Simulation summary

DFT-PBEsol gives TiSiO4 in Cmmm, No. 65 a longest distance from Ti to its first shell of neighbours of 1.993 Å.
DFT-PBE gives CaTi2O4 in Cmcm, No. 63 (under uniaxial strain of -1.6% in the [010] direction) a longest distance from Ti to its first shell of neighbours of 2.120 Å and a mean transverse strain of 0.508 %.
DFT-PBE predicts that SrPbTi2O6 in Pmm2 (at 4 GPa) has a longest distance from Ti to its first shell of neighbours of 1.993 Å and a change in volume of -11.54 %.
r2SCAN+D3(BJ) gives ordered Zr0.5Ti0.5Cl4 in P2, No. 3 ((001) in-plane biaxial strain of +1.5%) a longest distance from Ti to its first shell of neighbours of 2.574 Å and a strain normal to the (001) plane of -0.526 %.
DFT-PBEsol gives baddeleyite TiO2 (+3% (100) biaxial strain, out-of-plane dimension fixed) (remark: doubtful) a longest distance from Ti to its first shell of neighbours of 2.442 Å.
DFT-r2SCAN predicts that Ti4NbN5 in C2/m (-1% biaxial strain in the (010) plane) has a longest distance from Ti to its first shell of neighbours of 2.136 Å and a strain normal to the (010) plane of 0.747 %.
DFT-PBEsol gives TiWSi4 in Amm2, No. 38 (under uniaxial strain of -2% in the [100] direction) a longest distance from Ti to its first shell of neighbours of 2.701 Å and a mean transverse strain of 0.821 %.
PBE+D3(BJ) predicts that alpha-TiNBr in Pmmn (-0.75% biaxial strain in the (001) plane) has a longest distance from Ti to its first shell of neighbours of 2.004 Å and a strain normal to the (001) plane of 0.597 %.
DFT-PBEsol gives Pb2TiSnO6 in Pmm2, No. 25 ((001) in-plane biaxial strain of +0.75%) a longest distance from Ti to its first shell of neighbours of 2.038 Å and a strain normal to the (001) plane of -0.871 %.
DFT-PBEsol predicts that Ti3VO8 in C2/m, No. 12 (under uniaxial strain of +3% in the [010] direction) has a longest distance from Ti to its first shell of neighbours of 1.970 Å and a mean transverse strain of -1.028 %.
DFT-r2SCAN gives Pb3Ti2SnO9 in Pm, No. 6 ((001) in-plane biaxial strain of +2.25%) a longest distance from Ti to its first shell of neighbours of 2.295 Å and a strain normal to the (001) plane of -1.428 %.
DFT-r2SCAN gives Ti2PtPdSi2 in Pmn2_1, No. 31 (under uniaxial strain of -2.4% in the [001] direction) a longest distance from Ti to its first shell of neighbours of 3.370 Å and a mean transverse strain of 0.764 %.